Computed values

When a (001) slab of HfPd2Ag3 (space group P4/nmm) is calculated with r²SCAN, the E_surf is 1.10 J/m^2. We ran r²SCAN on a (101) slab of NdNiGe3 (space group Cmmm) (nonmagnetic calculation) and found that its E_surf is 1.23 J/m^2. When a (001) slab of WO3 (space group P21/c) is calculated with r2SCAN+U, the E_surf is 0.43 J/m^2. When a (011) slab of Fe3Pt (space group Immm) is calculated with r²SCAN, the E_surf is 2.25 J/m^2. We ran r2SCAN+rVV10 on a (010) slab of Ag3AsSe4 (space group Pmn21) and found that its E_surf is 0.27 J/m^2. When a (210) slab of cubic perovskite BaSiO3 is calculated with r²SCAN (remark: perhaps lowered by a distortion), the E_surf is 0.59 J/m^2. We ran r²SCAN on the (111) surface of BeCdZn2P4 (space group P21) and found that its E_surf is 0.68 J/m^2. We ran r2SCAN+rVV10 on the (211) surface of Mg2SnTe4 (space group I-4) and found that its E_surf is 0.53 J/m^2. We ran r²SCAN on a (211) slab of LiPdBe4 (space group F-43m) and found that its E_surf is 2.01 J/m^2. We ran r²SCAN on a (011) slab of MoReSi2 (space group P21) and found that its E_surf is 2.34 J/m^2. When the (310) surface of AgIn5S8 (space group F-43m) is calculated with r2SCAN+rVV10 (remark: perhaps lowered by a distortion), the E_surf is 0.65 J/m^2. When a (0001) slab of Cu2Be11Te12 (space group P3m1) is calculated with r²SCAN, the E_surf is 0.15 J/m^2. We ran r²SCAN on a (111) slab of CoAl2 (space group Fm-3m) (nonmagnetic calculation) and found that its E_surf is 1.57 J/m^2. We ran r²SCAN on the (211) surface of SmNiB4 (space group Pbam) (no spin) and found that its E_surf is 1.78 J/m^2. When a (100) slab of zincblende SnGe is calculated with r²SCAN, the E_surf is 0.84 J/m^2. When a (201) slab of AlCrP2O2N4 (space group Cm) is calculated with r²SCAN, the E_surf is 2.05 J/m^2.